Q: What does DFT-PBEsol give for Ba₄SbTe₂I [#139] (remark: without LO-TO splitting)?
A: The highest-frequency Γ mode without LO–TO splitting is 121 cm⁻¹.

Q: What does DFT-HSE06 give for SrCaMoO₅ [#1]?
A: The ΔE_f is -2.6 eV per atom.

Q: What does HSE06+BSE give for Si₂H₂Cl₄ [#14] (uniaxial [001] strain of +0.5%)?
A: The binding energy of the lowest Q = 0 exciton is 1.711 eV, the lowest bright exciton energy is 4.128 eV and the index of refraction at 589 nm (excitons included) is 1.832.

Task: estimate the DFT-HSE06 result for Mg₆S₄SeTe [#8].
Answer: computed band gap 2.7 eV